Task: estimate the PBEsol on HSE06 geometries result for Li on Al's site next to Zn on Al's site in wurtzite AlN in P63mc (charge 0, spin 3/2, about Cs symmetry, nucleus: N with 2 Al at 1.86 Å, 1 Li at 1.96 Å and 1 Zn at 2.04 Å, 3.46 Å from the atom with the most spin).
Answer: ¹⁴N isotropic hyperfine coupling constant 4.40 MHz, nitrogen-14 anisotropic hyperfine parameter (A∥ − a)/2 7.08 MHz, ¹⁴N nuclear quadrupole coupling constant 3.52 MHz and Voronoi atomic spin population ρ 0.597 electrons

Q: What does PBEsol on HSE06 geometries give for the C-C pair (C(N)–C(B)) in cubic BN (charge +1, spin 1/2, about Cs symmetry, nucleus: N with 1 C at 1.52 Å and 3 B at 1.58 to 1.60 Å, 2.43 Å from the atom with the most spin)?
A: The ¹⁴N isotropic hyperfine coupling constant is 1.52 MHz, the nitrogen-14 anisotropic hyperfine parameter (A∥ − a)/2 is 1.45 MHz, the ¹⁴N nuclear quadrupole coupling constant is 2.57 MHz and the Voronoi atomic spin population ρ is 0.022 electrons.